Calculated properties

Ag17 Pt9 Sn1(11-20) surface in #160 by r2SCAN meta-GGA -> surface energy 1.27 J/m²
PbGe7 in P-43m, (311) surface by DFT-LDA -> surface energy 0.85 J/m²
monoclinic Gd2O3 in C2/m, (20-1) surface by r2SCAN meta-GGA -> surface energy 0.87 J/m²
Ca1 Te4 Tm2(001) surface in #10 by r2SCAN+rVV10 -> surface energy 0.55 J/m²
Fe3GaSi2 in P6/mmm, (11-21) surface by r2SCAN meta-GGA -> surface energy 2.12 J/m²
N1 P3 Sr6(0001) surface in #148 by r2SCAN meta-GGA -> surface energy 0.64 J/m²
Nb5GaSn2 in I4/mcm, (112) surface by r2SCAN meta-GGA -> surface energy 1.95 J/m²
Mo1 O6 V3(01-12) surface in #146 by r2SCAN meta-GGA -> surface energy 1.41 J/m²